Calculated properties

When Al₈C₄S₃O [No. 160] is calculated with PBE+D2 (remark: doubtful: it includes the strain energy of another functional's geometry), the formation energy is -0.7 eV/atom.
We ran PET-OMAD-S+D3(BJ) (machine-learned potential) on BiSb₃Se₄Te₂ [No. 6] and found that its shear modulus (Hill average) is 22.30 GPa, its Young's modulus (Hill average) is 57.84 GPa and its Poisson's ratio (Hill average) is 0.297.
We ran SevenNet-l3i5 (machine-learned potential) on TaScSrBaO₆ [No. 216] and found that its bulk modulus is 149 GPa.
We ran PBE+D3 on SnGeSi₄O₁₂ [No. 5] (remark: doubtful: it includes the strain energy of another functional's geometry) and found that its formation energy is -2.3 eV/atom.
When the (010) La₂S₃ surface [No. 62] (6.1 Å thick film) is calculated with PBEsol+D3, the electron affinity is 3.1 eV.
We ran revTPSS on MgCu2ZrC2 [P4/mmm] and found that its density of states within about 0.4 eV of the Fermi level is 0.482 states/eV per atom.
We ran HSE06@PBE on the (010) surface of CdZnSSe [Pmc21] (21.1 Å film) and found that its electron affinity is 4.1 eV.
We ran PBE on the neutral Ca vacancy (V_Ca) in Cu₅Ca [No. 191] (periodic cell with 36 atoms) and found that its density of states within about 0.4 eV of the Fermi level is 0.378 states/eV per atom.
When PdTiSi₂ [No. 11] is calculated with PBEsol, the volume is 15 Å³/atom.
We ran PBEsol on YIn2N3 [P-3m1] and found that its calculated band gap is 0.9 eV.
We ran PBE on the neutral Zr vacancy (V_Zr) in cubic ZrBaO₃ (40-atom simulation cell, with respect to the elemental phases) (remark: doubtful: it includes the strain energy of another functional's geometry) and found that its formation energy is 15.7 eV.
When HfGeSi₄N₈ [No. 82] is calculated with PBEsol, the volume is 11 Å³/atom.